DFT results

Calculations on a tetragonal BaTiO3(001) thin film (space group P4mm) with aluminum (001) top and bottom electrodes shorted together (16 cation planes thick, ending in TiO2 below and BaO above, fcc Al strained to fit the film, started as one domain, polarized toward the top interface, polarity named as it started) with r2SCAN+rVV10 (remark: not checked against measurements) yield a mean out-of-plane polar cation-anion offset in the bulk of 0.14 Å.
With r2SCAN+rVV10, we obtain for a shorted capacitor of wurtzite Al0.86Sc0.14N (0001) between N-ended NbN(111) electrodes (8 cation planes thick, ordered alloy with zigzag chains of the rarer cation, rock-salt NbN strained to fit the film, single domain) (remark: not checked against measurements) a mean out-of-plane polar cation-anion offset in the bulk of 0.56 Å.
With r2SCAN+rVV10, we obtain for a shorted capacitor of polar (Pca21) Hf0.5Zr0.5O2 (001) on Ti-ended TiN(111) and under Ir(111) (8 cation planes thick, ordered alloy, rock-salt TiN and fcc Ir strained to fit the film, abrupt single-domain model, polarization counted from cubic fluorite, polarized toward the top interface) (remark: not checked against measurements) a mean out-of-plane polar cation-anion offset in the bulk of 0.29 Å.
With r2SCAN+rVV10, we obtain for a shorted capacitor of wurtzite Al0.86B0.14N (0001) between Al(111) electrodes (8 cation planes thick, ordered alloy with zigzag chains of the rarer cation, fcc Al strained to fit the film, abrupt single-domain model) (remark: not checked against measurements) a mean out-of-plane polar cation-anion offset in the bulk of 0.56 Å.
With r2SCAN+rVV10, we obtain for the short-circuited TiC(111)/wz-Zn0.67Mg0.33O(0001)/TiC(111) heterostructure with each electrode terminated by its Ti plane (8 cation planes thick, ordered alloy with zigzag chains of the rarer cation, rock-salt TiC strained to fit the film, single domain) (remark: not checked against measurements) a mean out-of-plane polar cation-anion offset in the bulk of 0.61 Å.
With r2SCAN+rVV10, we obtain for (001)-oriented polar orthorhombic Hf0.5Zr0.5O2 (space group Pca2_1) between short-circuited oxygen-terminated IrO2(100) electrodes (6 cation planes thick, ordered alloy, rutile IrO2 strained to fit the film, abrupt single-domain model, polarization counted from cubic fluorite, polarity named as it started) (remark: not checked against measurements) a mean out-of-plane polar cation-anion offset in the bulk of 0.29 Å.